Calculated properties

cubic Cu$_{3}$AlTe$_{4}$ (No. 215), Co$_\text{Al}$ center, on 1 of 4 sublattice sites / HSE06 (remark: doubtful) / ΔE$_{sub}$ 1.7 eV